Formula & Symmetry & Functional & Result \\
\hline
W$_3$TaB$_4$ & Pmm2 & PBEsol & electrical resistivity anisotropy ratio (max/min) 1.40; phonon contribution to the resistivity at T = 300 K along the best-conducting axis 11.16 μΩ-cm; ρ(300 K) for 8 nm × 8 nm wire 20.3 μΩ-cm; Drude scattering time τ at 300 K 9.6 fs; plasma frequency (PBEsol) 6.28 eV; electron-phonon resistivity at 77 K in the Ziman approximation 1.61 μΩ-cm \\
ZrCuSiAs & P4/nmm & PBEsol & electrical resistivity anisotropy ratio (max/min) 2.84; phonon contribution to the resistivity at T = 300 K along the best-conducting axis 14.08 μΩ-cm; ρ(300 K) for 8 nm × 8 nm wire 49.8 μΩ-cm \\
SrAuSiH & P3m1 & PBEsol & electrical resistivity anisotropy ratio (max/min) 1.54; phonon contribution to the resistivity at T = 300 K along the best-conducting axis 22.71 μΩ-cm; ρ(300 K) for 8 nm × 8 nm wire 31.7 μΩ-cm; Drude scattering time τ at 300 K 12.3 fs; plasma frequency (PBEsol) 3.67 eV; electron-phonon resistivity at 77 K in the Ziman approximation 4.32 μΩ-cm \\
Os$_2$LaSi$_2$ & I4/mmm & PBEsol & electrical resistivity anisotropy ratio (max/min) 2.28; phonon contribution to the resistivity at T = 300 K along the best-conducting axis 10.81 μΩ-cm; ρ(300 K) for 8 nm × 8 nm wire 19.6 μΩ-cm; Drude scattering time τ at 300 K 14.7 fs; plasma frequency (PBEsol) 4.38 eV; electron-phonon resistivity at 77 K in the Ziman approximation 2.78 μΩ-cm \\
Rh$_2$LaGe$_2$ & I4/mmm & PBEsol & electrical resistivity anisotropy ratio (max/min) 2.59; phonon contribution to the resistivity at T = 300 K along the best-conducting axis 14.89 μΩ-cm; ρ(300 K) for 8 nm × 8 nm wire 22.6 μΩ-cm; Drude scattering time τ at 300 K 12.3 fs; plasma frequency (PBEsol) 3.96 eV; electron-phonon resistivity at 77 K in the Ziman approximation 4.21 μΩ-cm \\
NaCl-type PaN & - & PBEsol & electrical resistivity anisotropy ratio (max/min) 1.00; phonon contribution to the resistivity at T = 300 K along the best-conducting axis 2.48 μΩ-cm; ρ(300 K) for 8 nm × 8 nm wire 11.6 μΩ-cm; Drude scattering time τ at 300 K 77.6 fs; plasma frequency (PBEsol) 5.05 eV; electron-phonon resistivity at 77 K in the Ziman approximation 0.31 μΩ-cm \\
Al$_2$Pt$_5$Sc & I4/mmm & PBEsol & electrical resistivity anisotropy ratio (max/min) 1.42; phonon contribution to the resistivity at T = 300 K along the best-conducting axis 9.60 μΩ-cm; ρ(300 K) for 8 nm × 8 nm wire 29.0 μΩ-cm; Drude scattering time τ at 300 K 24.6 fs; plasma frequency (PBEsol) 4.08 eV; electron-phonon resistivity at 77 K in the Ziman approximation 2.26 μΩ-cm \\
HfAg & P4/nmm & PBEsol & electrical resistivity anisotropy ratio (max/min) 1.36; phonon contribution to the resistivity at T = 300 K along the best-conducting axis 13.27 μΩ-cm; ρ(300 K) for 8 nm × 8 nm wire 27.1 μΩ-cm; Drude scattering time τ at 300 K 16.2 fs; plasma frequency (PBEsol) 4.55 eV; electron-phonon resistivity at 77 K in the Ziman approximation 2.78 μΩ-cm \\
CaLa3H8 & Pm-3m & PBEsol & electrical resistivity anisotropy ratio (max/min) 1.00; phonon contribution to the resistivity at T = 300 K along the best-conducting axis 25.83 μΩ-cm; ρ(300 K) for 8 nm × 8 nm wire 48.6 μΩ-cm; Drude scattering time τ at 300 K 15.6 fs; plasma frequency (PBEsol) 3.48 eV; electron-phonon resistivity at 77 K in the Ziman approximation 4.41 μΩ-cm \\
BaSi & Cmcm & PBEsol & electrical resistivity anisotropy ratio (max/min) 5.82; phonon contribution to the resistivity at T = 300 K along the best-conducting axis 29.03 μΩ-cm; Drude scattering time τ at 300 K 19.2 fs; plasma frequency (PBEsol) 2.04 eV; electron-phonon resistivity at 77 K in the Ziman approximation 10.50 μΩ-cm; phonon-limited temperature coefficient of resistivity α (300 K) 0.36 % per K \\
RhSn & P213 & PBEsol & electrical resistivity anisotropy ratio (max/min) 1.00; phonon contribution to the resistivity at T = 300 K along the best-conducting axis 47.76 μΩ-cm; ρ(300 K) for 8 nm × 8 nm wire 118.9 μΩ-cm \\
Cu$_2$La$_2$Cl & P$\bar{6}$m2 & PBEsol & electrical resistivity anisotropy ratio (max/min) 2.48; phonon contribution to the resistivity at T = 300 K along the best-conducting axis 96.40 μΩ-cm; ρ(300 K) for 8 nm × 8 nm wire 109.7 μΩ-cm; Drude scattering time τ at 300 K 4.8 fs; plasma frequency (PBEsol) 2.92 eV; electron-phonon resistivity at 77 K in the Ziman approximation 26.59 μΩ-cm \\